(11-3) Sm2Dy3Ge4 surface (P2_1/c, No. 14); DFT (r2SCAN); work function φ: 3.33 eV
(20-1) WGeAs surface (C2/m, No. 12); DFT (PBEsol); work function φ: 4.74 eV
(131) Mn3Ga2Al surface (Cmmm, No. 65); DFT (r2SCAN); work function φ: 4.58 eV
(110) Nb2Ru6B surface (Fm-3m, No. 225); DFT (r2SCAN); work function φ: 4.20 eV
(510) Cu7Ge3 surface (C2/m, No. 12); DFT (r2SCAN); work function φ: 4.67 eV
hafnium nitride (HfN) (P6_3/mmc, No. 194), (10-10) surface; DFT (r2SCAN); work function φ: 3.28 eV [expt.: HfN (Fm-3m): work function 3.7 eV]
(001) Sc5Rh surface (C2/m, No. 12); DFT (r2SCAN); work function φ: 3.22 eV
Co2N (Pnnm), (101) surface; DFT (r2SCAN); work function φ: 4.11 eV
(301) Nb5Ga3 surface (I4/mcm, No. 140); DFT (r2SCAN); work function φ: 4.13 eV
(211) V6GeSi surface (Pm-3, No. 200); DFT (r2SCAN); work function φ: 3.99 eV
HoFe2Si2 (I4/mmm), (105) surface; DFT (r2SCAN); work function φ: 3.60 eV
Pr4Ni3C5 (C2/m), (201) surface, no spin; DFT (r2SCAN); work function φ: 3.06 eV
(201) BaZn3Al2 surface (Cmcm, No. 63); r2SCAN+rVV10; work function φ: 3.60 eV
fcc Y (Fm-3m), (331) surface; DFT (r2SCAN); work function φ: 3.06 eV [expt.: Y (hcp, P63/mmc): work function 3.1 eV (polycrystal)]
SrRhAl4 (Pmma), (001) surface; r2SCAN+rVV10; work function φ: 2.67 eV
(100) FeCoSn2 surface (P2/m, No. 10); DFT (PBEsol); work function φ: 4.11 eV
Ni2MnSi (Fm-3m), (110) surface; DFT (r2SCAN); work function φ: 4.64 eV
(100) rocksalt scandium monosulfide surface (Fm-3m, No. 225); DFT (r2SCAN); work function φ: 2.73 eV
ThCr2Si2-type SrPd2Sb2 (I4/mmm), (102) surface; DFT (r2SCAN); work function φ: 3.60 eV
(10-10) Zr5Sn3N surface (P6_3/mcm, No. 193); DFT (r2SCAN); work function φ: 4.21 eV
(105) Mg3Ag2 surface (I4/mmm, No. 139); DFT (r2SCAN); work function φ: 4.03 eV
(211) B2 HfRh surface; DFT (r2SCAN); work function φ: 3.80 eV
(11-1) Ca2Pt2Ge surface (C2/c, No. 15); DFT (r2SCAN); work function φ: 3.06 eV
(001) Sr2PtAs2 surface (C2/m, No. 12); DFT (r2SCAN); work function φ: 2.77 eV